Calculated properties

1. rock salt CsCl [Fm-3m]: PBEsol theoretical E<sub>gap</sub> 4.90 eV [experimental value: CsCl (CsCl type, Pm-3m): band gap = 8.3 eV (mostly low-temperature values)]
2. HfTa3NbC5 [I4mm], +1.5% biaxial strain in the (100) plane, other dimensions held: BLYP theoretical E<sub>gap</sub> 0.00 eV
3. In2GaP3 [Imm2], +1.5% uniaxial strain along [100], other dimensions held: PBE theoretical E<sub>gap</sub> 0.97 eV
4. AlFe<sub>3</sub>O<sub>6</sub> [R3]: HSE06 theoretical E<sub>gap</sub> 3.12 eV